{"compound": "zinc-blende ZnS", "space_group": "F-43m", "method": "PET-OMAD-S (machine-learned potential)", "isotropic average of the lattice thermal conductivity tensor at 300 K [W/(m·K)]": 44.22, "average κL at 300 K (isotopically pure) [W/(m·K)]": 51.45, "lab value": "thermal conductivity = 0.264 W/(cm K) (zincblende, 273 K)"}
{"compound": "half-Heusler PdTiGe", "system": "pressure: 5 GPa", "method": "PET-OMat-S+D3(BJ) (machine-learned potential)", "isotropic average of the lattice thermal conductivity tensor at 300 K [W/(m·K)]": 30.89, "average κL at 300 K (isotopically pure) [W/(m·K)]": 32.96}
{"compound": "fluorite-type SrCl2", "system": "under uniaxial strain of -3% in the [111] direction", "method": "PET-OMat-S (machine-learned potential)", "isotropic average of the lattice thermal conductivity tensor at 300 K [W/(m·K)]": 1.888, "phonon thermal conductivity perpendicular to the c-axis at 300 K [W/(m·K)]": 1.790, "lattice thermal conductivity κL along c at 300 K [W/(m·K)]": 2.084, "average κL at 300 K (isotopically pure) [W/(m·K)]": 1.896, "lab value": "unstrained SrCl2 (Fm-3m): thermal conductivity = 2.11 W/(m K) (ceramic, 300 K, hot-pressed, impure, corrected for 3 vol% TiO2 opacifier), thermal conductivity = 2.2074 W/(m K) (ceramic, 299.01 K, hot pressed with 3 vol% TiO2, corrected for TiO2 and radiation, radial heat flow), thermal conductivity = 2.2074 W/(m K) (ceramic, 299.01 K, 99% dense, hot pressed with 3 vol% TiO2, corrected for radiation and TiO2, radial heat flow)"}
{"compound": "rock-salt MgS", "space_group": "Fm-3m", "system": "at 15 GPa", "method": "PBEsol", "isotropic average of the lattice thermal conductivity tensor at 300 K [W/(m·K)]": 54.43, "average κL at 300 K (isotopically pure) [W/(m·K)]": 58.47}
{"compound": "trigonal ZnBeSeTe", "space_group": "P3m1", "system": "(0001) plane strained biaxially by -0.75%", "method": "PET-MAD-S 1.6 (machine-learned potential)", "isotropic average of the lattice thermal conductivity tensor at 300 K [W/(m·K)]": 21.19, "phonon thermal conductivity perpendicular to the c-axis at 300 K [W/(m·K)]": 22.94, "lattice thermal conductivity κL along c at 300 K [W/(m·K)]": 17.68, "average κL at 300 K (isotopically pure) [W/(m·K)]": 23.13}
{"compound": "NaZnAs", "space_group": "P4/nmm", "method": "PET-MAD-S 1.6+D3(BJ) (machine-learned potential)", "isotropic average of the lattice thermal conductivity tensor at 300 K [W/(m·K)]": 3.058, "phonon thermal conductivity perpendicular to the c-axis at 300 K [W/(m·K)]": 3.592, "lattice thermal conductivity κL along c at 300 K [W/(m·K)]": 1.991, "average κL at 300 K (isotopically pure) [W/(m·K)]": 3.082}
{"compound": "CaF2", "space_group": "Fm-3m", "method": "PET-OMAD-S (machine-learned potential)", "isotropic average of the lattice thermal conductivity tensor at 300 K [W/(m·K)]": 8.867, "average κL at 300 K (isotopically pure) [W/(m·K)]": 8.912, "lab value": "thermal conductivity = 9.7 W/(m K)"}
{"compound": "rhombohedral Sr2PI", "space_group": "R-3m", "method": "PET-OMat-S+D3(BJ) (machine-learned potential)", "isotropic average of the lattice thermal conductivity tensor at 300 K [W/(m·K)]": 2.414, "phonon thermal conductivity perpendicular to the c-axis at 300 K [W/(m·K)]": 2.731, "lattice thermal conductivity κL along c at 300 K [W/(m·K)]": 1.782, "average κL at 300 K (isotopically pure) [W/(m·K)]": 2.419}
{"compound": "GaAs (gallium arsenide)", "method": "PBEsol", "isotropic average of the lattice thermal conductivity tensor at 300 K [W/(m·K)]": 36.97, "average κL at 300 K (isotopically pure) [W/(m·K)]": 37.75, "lab value": "thermal conductivity = 46 W/(m K) (typical value)"}
{"compound": "InAl2PAs2", "space_group": "P3m1", "method": "PET-OMat-S (machine-learned potential)", "isotropic average of the lattice thermal conductivity tensor at 300 K [W/(m·K)]": 16.42, "phonon thermal conductivity perpendicular to the c-axis at 300 K [W/(m·K)]": 19.49, "lattice thermal conductivity κL along c at 300 K [W/(m·K)]": 10.28, "average κL at 300 K (isotopically pure) [W/(m·K)]": 16.43}
{"compound": "wurtzite MgTe", "method": "PET-OMat-S (machine-learned potential)", "isotropic average of the lattice thermal conductivity tensor at 300 K [W/(m·K)]": 11.77, "phonon thermal conductivity perpendicular to the c-axis at 300 K [W/(m·K)]": 11.17, "lattice thermal conductivity κL along c at 300 K [W/(m·K)]": 12.97, "average κL at 300 K (isotopically pure) [W/(m·K)]": 12.22}
{"compound": "cubic Li2O (lithium oxide)", "space_group": "Fm-3m", "system": "(111) plane strained biaxially by +1.2%", "method": "PBEsol", "remark": "doubtful", "isotropic average of the lattice thermal conductivity tensor at 300 K [W/(m·K)]": 18.21, "phonon thermal conductivity perpendicular to the c-axis at 300 K [W/(m·K)]": 17.58, "lattice thermal conductivity κL along c at 300 K [W/(m·K)]": 19.48, "average κL at 300 K (isotopically pure) [W/(m·K)]": 18.72}
{"compound": "cubic ZnO (zinc oxide)", "space_group": "F-43m", "method": "PBEsol", "isotropic average of the lattice thermal conductivity tensor at 300 K [W/(m·K)]": 54.03, "average κL at 300 K (isotopically pure) [W/(m·K)]": 60.62, "lab value": "ZnO (P63mc): thermal conductivity = 0.6 W/(cm K)"}
{"compound": "wurtzite SiC", "system": "input structure: wurtzite (B4)", "method": "PET-OMAD-S (machine-learned potential)", "isotropic average of the lattice thermal conductivity tensor at 300 K [W/(m·K)]": 476.0, "phonon thermal conductivity perpendicular to the c-axis at 300 K [W/(m·K)]": 506.8, "lattice thermal conductivity κL along c at 300 K [W/(m·K)]": 414.5, "average κL at 300 K (isotopically pure) [W/(m·K)]": 536.8, "lab value": "SiC (4H, P63mc): thermal conductivity = 345 W/(m K) (single crystal, along c, 300 K, semi-insulating); SiC (α, P63mc): thermal conductivity = 490 W/(m K) (300 K), thermal conductivity = 490 W/(m K) (in the basal plane)"}
{"compound": "trigonal TiSi2C3", "space_group": "P3m1", "system": "(0001) plane strained biaxially by -1.5%", "method": "PET-OMat-S (machine-learned potential)", "isotropic average of the lattice thermal conductivity tensor at 300 K [W/(m·K)]": 103.5, "phonon thermal conductivity perpendicular to the c-axis at 300 K [W/(m·K)]": 131.8, "lattice thermal conductivity κL along c at 300 K [W/(m·K)]": 47.03, "average κL at 300 K (isotopically pure) [W/(m·K)]": 115.3}
{"compound": "cubic BaF2", "space_group": "Fm-3m", "system": "pressure: 4 GPa", "method": "PET-OMAD-S+D3(BJ) (machine-learned potential)", "isotropic average of the lattice thermal conductivity tensor at 300 K [W/(m·K)]": 14.25, "average κL at 300 K (isotopically pure) [W/(m·K)]": 14.33, "lab value": "BaF2 (Fm-3m) at ambient pressure: thermal conductivity = 11 W/(m K) (single crystal, 300 K)"}
{"compound": "cristobalite-like BPO4", "system": "pressure: 4.5 GPa", "method": "PET-OMat-S (machine-learned potential)", "isotropic average of the lattice thermal conductivity tensor at 300 K [W/(m·K)]": 60.26, "phonon thermal conductivity perpendicular to the c-axis at 300 K [W/(m·K)]": 62.03, "lattice thermal conductivity κL along c at 300 K [W/(m·K)]": 56.70, "average κL at 300 K (isotopically pure) [W/(m·K)]": 60.60}
{"compound": "Rb2PtTe2", "space_group": "Immm", "method": "PET-OMat-S+D3(BJ) (machine-learned potential)", "isotropic average of the lattice thermal conductivity tensor at 300 K [W/(m·K)]": 1.784, "average κL at 300 K (isotopically pure) [W/(m·K)]": 1.792}
{"compound": "trigonal BaCa2As2 (barium calcium arsenide)", "space_group": "P-3m1", "method": "PET-OMat-S (machine-learned potential)", "isotropic average of the lattice thermal conductivity tensor at 300 K [W/(m·K)]": 2.386, "phonon thermal conductivity perpendicular to the c-axis at 300 K [W/(m·K)]": 2.632, "lattice thermal conductivity κL along c at 300 K [W/(m·K)]": 1.893, "average κL at 300 K (isotopically pure) [W/(m·K)]": 2.396}
{"compound": "cadmoselite (CdSe)", "system": "(0001) plane strained biaxially by -2%", "method": "PET-OMat-S (machine-learned potential)", "isotropic average of the lattice thermal conductivity tensor at 300 K [W/(m·K)]": 7.615, "phonon thermal conductivity perpendicular to the c-axis at 300 K [W/(m·K)]": 6.778, "lattice thermal conductivity κL along c at 300 K [W/(m·K)]": 9.289, "average κL at 300 K (isotopically pure) [W/(m·K)]": 7.816, "lab value": "CdSe (hexagonal, P63mc): thermal conductivity = 6.9 W/(m K) (single crystal, along c, undoped); unstrained CdSe (hexagonal, point group 6mm, P63mc): thermal conductivity = 6.2 W/(m K) (single crystal, in the basal plane, 293 K); unstrained CdSe (wurtzite, P63mc): thermal conductivity = 6.2 W/(m K) (single crystal)"}
{"compound": "zinc-blende SiGe", "space_group": "F-43m", "system": "at 2 GPa", "method": "PET-OMat-S (machine-learned potential)", "isotropic average of the lattice thermal conductivity tensor at 300 K [W/(m·K)]": 119.1, "average κL at 300 K (isotopically pure) [W/(m·K)]": 163.1}
{"compound": "rhombohedral Ca2PI", "space_group": "R-3m", "system": "pressure: 4 GPa", "method": "PET-OMat-S (machine-learned potential)", "isotropic average of the lattice thermal conductivity tensor at 300 K [W/(m·K)]": 4.362, "phonon thermal conductivity perpendicular to the c-axis at 300 K [W/(m·K)]": 4.767, "lattice thermal conductivity κL along c at 300 K [W/(m·K)]": 3.553, "average κL at 300 K (isotopically pure) [W/(m·K)]": 4.381}
{"compound": "cubic antiperovskite Ca3NSb", "system": "(111) plane strained biaxially by -3%", "method": "PET-OMAD-S (machine-learned potential)", "isotropic average of the lattice thermal conductivity tensor at 300 K [W/(m·K)]": 6.626, "phonon thermal conductivity perpendicular to the c-axis at 300 K [W/(m·K)]": 6.904, "lattice thermal conductivity κL along c at 300 K [W/(m·K)]": 6.069, "average κL at 300 K (isotopically pure) [W/(m·K)]": 6.740}
{"compound": "rhombohedral KScTe2 (potassium scandium telluride)", "space_group": "R-3m", "method": "PET-MAD-S 1.6 (machine-learned potential)", "remark": "doubtful", "isotropic average of the lattice thermal conductivity tensor at 300 K [W/(m·K)]": 3.858, "phonon thermal conductivity perpendicular to the c-axis at 300 K [W/(m·K)]": 4.268, "lattice thermal conductivity κL along c at 300 K [W/(m·K)]": 3.038, "average κL at 300 K (isotopically pure) [W/(m·K)]": 3.937}
{"compound": "tetragonal MgZnO2 (magnesium zinc oxide)", "space_group": "P4/mmm", "method": "PET-MAD-S 1.6+D3(BJ) (machine-learned potential)", "isotropic average of the lattice thermal conductivity tensor at 300 K [W/(m·K)]": 19.65, "phonon thermal conductivity perpendicular to the c-axis at 300 K [W/(m·K)]": 21.11, "lattice thermal conductivity κL along c at 300 K [W/(m·K)]": 16.71, "average κL at 300 K (isotopically pure) [W/(m·K)]": 20.30}
{"compound": "NaLi2Sb", "space_group": "Fm-3m", "system": "at 5 GPa", "method": "PET-MAD-S 1.6+D3(BJ) (machine-learned potential)", "isotropic average of the lattice thermal conductivity tensor at 300 K [W/(m·K)]": 11.04, "average κL at 300 K (isotopically pure) [W/(m·K)]": 11.95}
{"compound": "2H-ZnSe", "system": "pressure: 2 GPa", "method": "PET-OMat-S (machine-learned potential)", "isotropic average of the lattice thermal conductivity tensor at 300 K [W/(m·K)]": 15.78, "phonon thermal conductivity perpendicular to the c-axis at 300 K [W/(m·K)]": 15.27, "lattice thermal conductivity κL along c at 300 K [W/(m·K)]": 16.79, "average κL at 300 K (isotopically pure) [W/(m·K)]": 16.54, "lab value": "ZnSe (cubic, F-43m) at ambient pressure: thermal conductivity = 18 W/(m K) (single crystal); ZnSe (sphalerite, F-43m) at ambient pressure: thermal conductivity = 19 W/(m K)"}
{"compound": "ScAlN2", "space_group": "P3m1", "system": "-1.2% biaxial strain in the (0001) plane", "method": "PET-OMAD-S (machine-learned potential)", "isotropic average of the lattice thermal conductivity tensor at 300 K [W/(m·K)]": 78.24, "phonon thermal conductivity perpendicular to the c-axis at 300 K [W/(m·K)]": 85.24, "lattice thermal conductivity κL along c at 300 K [W/(m·K)]": 64.22, "average κL at 300 K (isotopically pure) [W/(m·K)]": 78.29}
{"compound": "rhombohedral Sr2NI", "space_group": "R-3m", "method": "PET-OMat-S+D3(BJ) (machine-learned potential)", "isotropic average of the lattice thermal conductivity tensor at 300 K [W/(m·K)]": 3.302, "phonon thermal conductivity perpendicular to the c-axis at 300 K [W/(m·K)]": 3.719, "lattice thermal conductivity κL along c at 300 K [W/(m·K)]": 2.468, "average κL at 300 K (isotopically pure) [W/(m·K)]": 3.307}
{"compound": "InAlN2", "space_group": "R3m", "system": "+1.6% biaxial strain in the (0001) plane", "method": "PET-OMAD-S (machine-learned potential)", "isotropic average of the lattice thermal conductivity tensor at 300 K [W/(m·K)]": 61.47, "phonon thermal conductivity perpendicular to the c-axis at 300 K [W/(m·K)]": 64.58, "lattice thermal conductivity κL along c at 300 K [W/(m·K)]": 55.23, "average κL at 300 K (isotopically pure) [W/(m·K)]": 62.01}
{"compound": "tetragonal MgHgS2 (magnesium mercury sulfide)", "space_group": "P-4m2", "system": "(001) plane strained biaxially by +2%", "method": "PET-OMat-S (machine-learned potential)", "isotropic average of the lattice thermal conductivity tensor at 300 K [W/(m·K)]": 2.554, "phonon thermal conductivity perpendicular to the c-axis at 300 K [W/(m·K)]": 3.159, "lattice thermal conductivity κL along c at 300 K [W/(m·K)]": 1.346, "average κL at 300 K (isotopically pure) [W/(m·K)]": 2.592}
{"compound": "InP (indium phosphide)", "method": "PBEsol", "isotropic average of the lattice thermal conductivity tensor at 300 K [W/(m·K)]": 62.94, "average κL at 300 K (isotopically pure) [W/(m·K)]": 63.63, "lab value": "thermal conductivity = 0.68 W/(cm K), or 68 W/(m K) (300 K, n-type)"}